| crystal | space group | case | theory | remark | result |
|---|---|---|---|---|---|
| Si-Ge bond breaking by HF(aq) in SiGe modeled as a Si(OH)2F-GeH3 cluster | - | with 3 extra explicit water molecules and 1 M etchant, via an associative route | LC-ωPBE-D3(BJ)/SMD//B3LYP-D4 | this method missed its lab check; ωB97M-V's barriers for Ge and SiGe are far above those from measured etch rates | activation free energy at 25 °C (largest rise from the reactants or any earlier minimum) 80.4 kJ mol⁻¹; log10 k (Eyring, per bond, k in s⁻¹, 25 °C, 1 M etchant) -1.3 |
| InAl3As4 | P-43m | Bi on Al's site, an ordered alloy | r2SCAN | - | number of unpaired electrons per defect of charge +2 0.0; number of unpaired electrons per defect of charge +1 1; number of unpaired electrons per defect of charge 0 0.0; Bi site-projected magnetic moment inside the PAW augmentation sphere, defect charge +1 -0.01 μ_B |
| GaN | P63mc | recoiling N atom, wurtzite structure, bonded to 4 Ga, 192-atom cell at 0 K, kicked along [0.19 0.81 -1 0.17], 14° from pointing at a bonded neighbour, on a line that passes 0.5 Å from the Ga atom 1.9 Å ahead, one trajectory after a recoil of 20.6 eV | HSE06 on r2SCAN geometries | not checked against measurements | stored defect energy after relaxation 6.43 eV |
| aqueous oxidation of the Si-Ge bond in SiH(GeH3)(OH)-GeH3, a cluster model of SiGe, by peracetic acid with HF | - | stepwise oxidation by 1 molar preassociated etchant with 3 added explicit waters | LC-ωPBE-D3(BJ)/SMD//B3LYP-D4 | this method missed its lab check; ωB97M-V's barriers for Ge and SiGe are far above those from measured etch rates | activation free energy at 25 °C (largest rise from the reactants or any earlier minimum) 95.1 kJ mol⁻¹; decadic logarithm of the Eyring–Polanyi rate per bond in s⁻¹ at 25 °C with the pre-formed etchant complex at 1 mol dm⁻³ -3.9 |